At the r2SCAN level, α-cadmium diphosphide (carriers: holes, per-atom: 0.1) shows a logarithmic average phonon frequency ω_log at 0.1 holes per atom in r2SCAN of 14.5 meV.
According to r2SCAN, ordered Cd0.5Zn0.5SiP2 in I-4 (carriers: holes, per-atom: 0.1) has a logarithmic average phonon frequency ω_log at 0.1 holes per atom in r2SCAN of 19.2 meV.